Calculations on MgNi₂O₄ (space group Cmcm) (lattice parameters set to MgTi₂O₄ values) with r2SCAN meta-GGA yield a mean NN distance of 1.995 angstrom and an average distance from the Ni site to its 6 nearest neighbors of 2.009 angstrom.

Calculations on 6H-ZnS (-1.5% axial strain in the [11-20] direction) with HSE06 hybrid DFT yield a mean NN distance of 2.338 angstrom, a shortest S nearest-neighbour distance of 2.337 angstrom and a d_max from S to its first coordination shell of 2.348 angstrom.

With r2SCAN meta-GGA, we obtain for YLu2Sc3Pd6 (space group Immm) (+1% uniaxial strain along [001], other dimensions held) a mean NN distance of 2.897 angstrom, a shortest Y nearest-neighbour distance of 2.952 angstrom and a d_max from Y to its first coordination shell of 2.981 angstrom.

Calculations on Sr2AuO2I (space group R-3m) (on the lattice of Ba2AuO2I) with r2SCAN meta-GGA yield a mean NN distance of 2.486 angstrom and an average distance from the Sr site to its 3 nearest neighbors of 2.579 angstrom.

With DFT (PBEsol), we obtain for a sheet of PuCl3 a mean NN distance of 2.752 angstrom, a thickness d from the bottommost to the topmost atom of 4.074 angstrom, an a-axis length of 3.846 angstrom, a b of 8.443 angstrom and a mean distance between the Cl site and its first-shell neighbors of 2.857 angstrom.

With DFT (PBEsol), we obtain for Rh4NiCu5 (space group P3m1) (on the lattice of Co4NiCu5) a mean NN distance of 2.437 angstrom and an average distance from the Rh site to its 12 nearest neighbors of 2.511 angstrom.

With DFT (PBEsol), we obtain for RbLiTeBr₄Cl₂ (space group C2) (lattice parameters set to CsLiTeBr₄Cl₂ values) a mean NN distance of 2.710 angstrom and an average distance from the Rb site to its 6 nearest neighbors of 3.500 angstrom.

Calculations on RuZr₂N (space group Immm) (lattice parameters set to TiZr₂N values) with r2SCAN meta-GGA yield a mean NN distance of 2.135 angstrom and an average distance from the Ru site to its 2 nearest neighbors of 2.045 angstrom.

Calculations on hcp Ru (space group P63/mmc) (+1.12% shear strain between [1-100] and [0001]) with r2SCAN meta-GGA yield a mean NN distance of 2.630 angstrom, a shortest Ru nearest-neighbour distance of 2.630 angstrom and a d_max from Ru to its first coordination shell of 2.709 angstrom.

Calculations on GaAlS₃ (space group Cmc2₁) (-2.25% biaxial strain parallel to (010), zero out-of-plane strain) with HSE06+D3 yield a mean NN distance of 2.251 angstrom, a shortest Al nearest-neighbour distance of 2.328 angstrom and a d_max from Al to its first coordination shell of 2.458 angstrom.

With r2SCAN meta-GGA, we obtain for HfNiAgAl (space group F-43m) (on the lattice of TiNiAgAl) a mean NN distance of 2.650 angstrom and an average distance from the Hf site to its 8 nearest neighbors of 2.650 angstrom.

With DFT (PBEsol), we obtain for URuGa₅ (space group P4/mmm) (+2.4% strain along [001], no Poisson relaxation) a mean NN distance of 2.661 angstrom, a shortest U nearest-neighbour distance of 2.975 angstrom and a d_max from U to its first coordination shell of 3.416 angstrom.